[RPBE at r²SCAN's lattice] bixbyite In2O3, Al_In, charge +1, C2 symmetry: mean Al–O distance (defect Al to 6 O neighbours) = 1.986 Å
[LAK on r²SCAN geometries] amorphous In-Zn mixed oxide with a molar In-to-Zn ratio of 1:1, O atom (bonded to 2 In and 2 Zn; 3.56 Å from the defect) (the lower in coupling of 2 such) at an O vacancy (charge +2; the missing O was bonded to 1 In and 2 Zn; nearest metals Zn at 2.0 Å, Zn at 2.1 Å, In at 2.2 Å, Zn at 3.4 Å and Zn at 3.6 Å) (remark: such values missed their lab check; a learned potential made the glass; the sign means little, as η is near 1): C_Q(¹⁷O) = -1.34 MHz
[PBEsol (partly with r²SCAN force constants) + T-matrix and Boltzmann transport] wurtzite AlN (space group P63mc), Ag_Al, charge +1, 3 unpaired electrons, no free-carrier scattering, 1e20 defects/cm³ (remark: the same calculation in r2SCAN missed its lab check on dopants that give free carriers; the defect's scattering is probably a little low; leaves out scattering by the defect's spin or reorientation; from a small supercell, whose images affect the defect strongly): in-plane (⊥ c) lattice thermal conductivity at 300 K = 112 W/(m K), lattice contribution to the thermal conductivity in the c direction at 300 K = 115 W/(m K)
[DFT (r2SCAN)] Ta (space group Im-3m), S–vacancy complex, S next to 5 Ta (remark: rough, from a coarse k-mesh): defect relaxation volume = -0.9 Å3
[r²SCAN on HSE06 geometries] theta-Al2O3, (Ga_Al + H_i) complex, charge 0, spin 1/2, on the Al site with 4 O at a mean 1.77 Å, about C1 symmetry, nucleus: Ga with 4 O at 1.83 to 1.89 Å and 1 H at 1.97 Å, part of the defect, 1.97 Å from the atom with the most spin (remark: this charge is never the stable one; the isotropic part lacks core polarization; in a test radical the isotropic part was over 25% off the all-electron value): Fermi contact term for ⁶⁹Ga = 39.1 MHz, anisotropic part (A∥ − a_iso)/2 of the ⁶⁹Ga hyperfine interaction = 20.3 MHz
[PBE0-D3(BJ)//ωB97X-D3(BJ)] the reactant complex of the gas-phase ligand exchange TaH3Br2 + SiH4 → TaH4Br + SiH3Br, singlet (remark: not checked against measurements): ΔH(298 K) relative to separated reactants = -37.5 kJ mol⁻¹
[LAK on r²SCAN geometries] amorphous Ga-Zn oxide (Ga:Zn = 2:1), Zn atom (bonded to 4 O at 1.91 to 2.11 Å), defect-free, quenched sample 7 (remark: such values missed their lab check; a learned potential made the glass): ⁶⁷Zn quadrupole coupling C_Q (eQV_zz/h) = 34.3 MHz
[hybrid DFT (HSE06)] zinc-blende SiC, (B_Si + B_Si) complex, 3C polytype, charge -1, spin 1/2, about Cs symmetry, nucleus: Si with 4 C at 1.87 to 1.90 Å, 1.87 Å from the atom with the most spin, mean of 2 alike (remark: the isotropic part lacks core polarization): weakest principal silicon-29 hyperfine coupling = 26.3 MHz, ²⁹Si hyperfine parameter A_2 (principal values ordered by magnitude) = 27.9 MHz, ²⁹Si HF tensor principal value A_ii (largest in magnitude) = 30.1 MHz
[r²SCAN molecular dynamics] clean Si(100)-p(2×2) with buckled dimers, one impact of a neutral 50 eV Ne atom, incident along the normal, aimed at a point 0.1 Å from the highest Si atom, on a line that passes 0.10 Å from Si at the top and 1.82 Å from Si 1.4 Å below the top, slab at 0 K, depths below the host's highest atom, negative above it (remark: the pseudopotentials make the closest collision's repulsion too low; the slab is thin for this impact; one trajectory, not a mean): instantaneous penetration depth of the projectile at 31.1 fs = -1.16 Å, instantaneous penetration depth of the projectile at 45.6 fs = -1.67 Å
[rev-vdW-DF2] HN(CH3)2 adsorbed on Ni/Si-terminated NiSi(010) (axes b < a < c) (remark: this method missed its lab check on binding energies): ΔG of adsorption at 200 °C and a pressure of 10 Pa, harmonic adsorbate model = -0.12 eV, ΔG of adsorption at 300 °C and a pressure of 10 Pa, harmonic adsorbate model = 0.14 eV, ΔG of adsorption at 400 °C and a pressure of 10 Pa, harmonic adsorbate model = 0.40 eV
[r²SCAN+rVV10//rev-vdW-DF2] splitting of chemisorbed AlF2 into adsorbed AlF and a fluorine adatom on Al-terminated NiAl(100) (remark: the same calculation in rev-vdW-DF2 missed its lab check): forward activation barrier from the adsorbed reactant = 0.56 eV
[BEEF-vdW on rev-vdW-DF2 geometries] bare tetragonal SrTiO3(001), TiO2-ended, ordered monolayer of the carboxylic acid C7H6O2 (R-COOH → RCOO* + H*, R = phenyl, H* on a surface anion) (remark: this kind of calculation missed its lab check): packing density with the lowest energy per molecule among 2.2, 3.3 and 4.95 = 2.20 molecules/nm²
[PBEsol + harmonic transition-state theory on rescaled r²SCAN geometries and vibrations] TiB2 (space group P6/mmm), Cl_i diffusion, in the fastest direction, within the (001) plane, under 1 bar of Cl2, as if the solution stayed dilute and no compound formed (remark: not checked against measurements; one hop wasn't confirmed by a DFT saddle, so a barrier may be higher): log10 P (permeability in atoms/m/s, T = 100 °C) = -152.7, log10 P (permeability in atoms/m/s, T = 400 °C) = -76.9, log10 P (permeability in atoms/m/s, T = 800 °C) = -41.7
[DFT (r2SCAN)] an In dangling bond (backed by two P and one O) near the interface of HfO2 on In-terminated InP(001), 0.9 Å into the InP from interface 2, the lower cation-terminated (001) face of InP against HfO2, total charge +1, reaction: In-H → bare In + H in a nearby bond (remark: one path at one site in one model; more than one step, with one saddle converged; not checked against measurements): transition-state energy relative to the neutral passivated site and a hole at the InP valence-band maximum = 0.35 eV
[HSE06 on r²SCAN geometries] amorphous InGaZnO4 (cooled at 3 K/ps), In atom (bonded to 5 O; to 6 O without the defect; 3.98 Å from the defect) at an O vacancy with one H 4.4 Å away (charge +1; as H on metal; the missing O was bonded to 2 Ga and 1 Zn; the metals nearest to the vacant site are Ga at 1.8 Å, Ga at 2.0 Å, Zn at 2.7 Å, Zn at 2.9 Å and Zn at 3.2 Å) (remark: such values missed their lab check, which had only other elements; a learned potential made the glass): indium-115 quadrupolar coupling C_Q = -437 MHz
[LAK on r²SCAN geometries] amorphous indium gallium zinc oxide with an atomic ratio of In:Ga:Zn = 3:1:2, O atom (bonded to 2 In, 1 Ga and 1 Zn; 3.37 Å from the defect) at interstitial H (charge -1; as a hydroxyl; nearest metals Ga at 2.6 Å, In at 2.7 Å, In at 2.7 Å, Zn at 2.8 Å and Zn at 2.8 Å) (remark: such values missed their lab check; a learned potential made the glass; metals trap two of the electrons, and in HSE06 such forms are almost never as stable as charge +1; includes a lasting rearrangement of the glass): C_Q(¹⁷O) = 1.97 MHz